Calculated properties

Crystal & Space group & Case & observed & Functional & Remark & Result \\
\hline
monoclinic CdSbO$_{2}$F & P2$_{1}$/m, No. 11 & - & - & rev-vdW-DF2 & - & electron effective mass m* 1.11 m_0 \\
trigonal Cd$_{3}$PbSeTe$_{3}$ & P3m1, No. 156 & - & - & HSE06 & - & enthalpy of formation -0.52 eV per atom \\
monoclinic AsOF & P2$_{1}$, No. 4 & (010) plane strained biaxially by +1% & - & PBEsol+D3(BJ) & - & electron effective mass m* 1.14 m_0 \\
monoclinic Ni$_{3}$Si$_{4}$ & C2/m, No. 12 & under biaxial strain of +2.4% in the (010) plane, other dimensions fixed & - & GGA-PBEsol & - & electronic density of states near the Fermi level (within about 0.2 eV) 0.336 states/eV per atom; elastic strain energy 16.89 meV per atom; mean in-plane stress σ$_{∥}$ (positive = tensile) 8.634 GPa \\
La4PdO7 & C2/m & +1% uniaxial strain along [001] & - & WC & - & calculated band gap E$_{g}$ 0.27 eV \\
tetragonal LiCd$_{2}$AlTe$_{4}$ & I$\bar{4}$2m, No. 121 & - & - & MACE-MPA-0+D3(BJ) (machine-learned potential) & - & enthalpy of formation -0.51 eV per atom \\
tetragonal Mg$_{2}$HfZrIr$_{2}$Ga$_{2}$ & P$\bar{4}$m2, No. 115 & - & - & PET-OMat-S (machine-learned potential) & - & cell volume per atom 17.3 Å3/atom \\
monoclinic ScRhCoSi$_{2}$ & C2, No. 5 & - & - & r²SCAN & - & electronic density of states near the Fermi level (within about 0.4 eV) 0.463 states/eV per atom \\
orthorhombic HfSi$_{3}$C$_{4}$ & Amm2, No. 38 & - & - & GFN1-xTB (tight binding) & - & G$_{H}$ 75.43 GPa; Young's modulus (Voigt–Reuss–Hill average) 196.7 GPa; Voigt-Reuss-Hill Poisson ratio ν$_{VRH}$ 0.304; longitudinal wave velocity of the polycrystalline aggregate 7.193 km/s; transverse acoustic velocity v$_{T}$ in polycrystalline form 3.817 km/s \\
rhombohedral Sc$_{4}$Se$_{3}$Te$_{3}$ & R$\bar{3}$m, No. 166 & (0001) plane strained biaxially by +0.75% & - & rev-vdW-DF2 & - & calculated smallest valence-to-conduction band gap at the same k-point 0.922 eV \\
wurtzite CdTe & - & (10$\bar{1}$0) plane strained biaxially by -0.8% & unstrained CdTe (hexagonal, P63mc): a = 4.57, c = 7.47 Å; unstrained CdTe (wurtzite, P63mc): density = 5.9 g/cm³ (300 K) & r²SCAN & - & cell parameter along the c axis 7.536 Å; mass density 5.692 g/cm³; mean distance to the closest neighbouring atom 2.831 Å; minimum distance from Cd to its nearest neighbors 2.831 Å; distance from Cd to its farthest first-shell neighbor 2.837 Å; strain component in the direction normal to (10$\bar{1}$0) 0.814 % \\
tetragonal Ba$_{4}$Si$_{3}$O$_{10}$ & I4/mmm, No. 139 & - & - & SOGGA11 & doubtful: it includes the strain energy of another functional's geometry & enthalpy of formation -2.13 eV per atom \\
Sc3C2 & P-3m1 & - & - & GGA-PBEsol & - & second-order elastic constant C$_{33}$ 86.57 GPa; second-order elastic constant C$_{44}$ 14.40 GPa; Voigt-Reuss-Hill Poisson ratio ν$_{VRH}$ 0.277 \\
orthorhombic Pd$_{2}$CuSn & Pmmm, No. 47 & - & - & GGA-PBEsol & - & electronic density of states near the Fermi level (within about 0.4 eV) 0.463 states/eV per atom; energy relative to the Pmma phase 3.18 meV per atom \\
Ga4InAlPd2La2 & Pmm2, #25 & - & - & HISS+SOC & - & cell volume per atom 20.7 Å3/atom \\
orthorhombic YNiCu & Pmma, No. 51 & - & - & GGA-PBEsol & - & cell volume per atom 17.2 Å3/atom \\
monoclinic BaSr$_{2}$Ag$_{3}$O$_{6}$ & C2/m, No. 12 & - & - & rSCAN & - & calculated band gap E$_{g}$ 0.00 eV \\
LiCuS & Cmcm & - & - & r²SCAN & - & electron effective mass m* 0.22 m_0 \\
Ag3TlHfS4 & P-43m & - & - & GGA-PBEsol & - & calculated smallest valence-to-conduction band gap at the same k-point 2.521 eV \\
AlGa4NP4 & R3m & -3% biaxial strain in the (0001) plane & - & rMS-RPBEl & - & cell volume per atom 17.7 Å3/atom \\
monoclinic Fe$_{4}$PtNi$_{5}$ & C2/m, No. 12 & - & - & GGA-PBEsol & - & electronic density of states near the Fermi level (within about 0.2 eV) 0.781 states/eV per atom; spin polarisation near the Fermi level -55.22 %; largest local spin magnetic moment μ$_{spin}$ 2.749 μB \\
tetragonal CoCu$_{4}$ & P4$_{2}$/m, No. 84 & - & - & MACE-MPA-0 (machine-learned potential) & - & enthalpy of formation 0.10 eV per atom \\
hexagonal WMo$_{2}$Se$_{6}$ & P$\bar{6}$m2, No. 187 & (0001) plane strained biaxially by -3% & - & rev-vdW-DF2 & - & hole conductivity effective mass (directional harmonic mean) 0.763 m_0; elastic strain energy 27.11 meV per atom; mean in-plane stress σ$_{∥}$ (positive = tensile) -7.075 GPa \\
L12 TiPd$_{3}$ & - & (111) plane strained biaxially by -1.2% & - & mBEEF & - & calculated band gap E$_{g}$ 0.00 eV \\
trigonal BaFeS$_{2}$O$_{8}$ & P$\bar{3}$m1, No. 164 & -1.5% uniaxial deformation along [0001] & - & r2SCAN+rVV10 & - & largest local spin magnetic moment μ$_{spin}$ 3.606 μB \\
tetragonal Nb$_{3}$MoRu$_{2}$ & P4/mmm, No. 123 & (001) plane strained biaxially by -2% & - & MACE-MPA-0 (machine-learned potential) & - & cell volume per atom 16.2 Å3/atom \\
cubic AgBC$_{4}$N$_{4}$ & P$\bar{4}$3m, No. 215 & +1.6% uniaxial deformation along [001] & - & HSE06 & - & cell volume per atom 19.4 Å3/atom \\
monoclinic Ta$_{2}$Al$_{3}$ & C2/m, No. 12 & - & Ta2Al3 (phase not stated): formation enthalpy = -94.6 kJ/mol (298 K, Knudsen effusion mass spectrometry) & MACE-MPA-0 (machine-learned potential) & - & enthalpy of formation -0.24 eV per atom \\
rhombohedral CH$_{6}$F$_{6}$N$_{3}$As & R$\bar{3}$m, No. 166 & at 4.5 gigapascals & - & HSE06+D3(BJ) & - & calculated band gap E$_{g}$ 5.17 eV \\
WSnSSe3 & Cm & - & - & r2SCAN+rVV10 & - & mass density 6.550 g/cm³; mean distance to the closest neighbouring atom 2.520 Å; length of lattice vector a 13.51 Å; unit-cell parameter b 3.561 Å; cell parameter along the c axis 6.767 Å; β angle of the conventional unit cell 117.1 degrees \\
cubic Cr$_{3}$Pd & Pm$\bar{3}$n, No. 223 & lattice fixed to that of V$_{3}$Pd & - & r²SCAN & - & spin polarisation near the Fermi level -20.64 %; G$_{H}$ 88.11 GPa; Young's modulus (Voigt–Reuss–Hill average) 221.6 GPa; second-order elastic constant C$_{11}$ 299.1 GPa; second-order elastic constant C$_{12}$ 78.63 GPa; second-order elastic constant C$_{44}$ 75.81 GPa \\
tetragonal Ti$_{2}$SiAsTe$_{2}$ & P$\bar{4}$m2, No. 115 & - & - & optB88-vdW & - & enthalpy of formation -0.61 eV per atom \\